Calculated properties

Ag5Pt2 (#139) by HSE06 → theoretical band gap 0.00 eV
LiLuRhSb (#216), at the lattice parameters of LiScRhSb by LDA → theoretical band gap 0.84 eV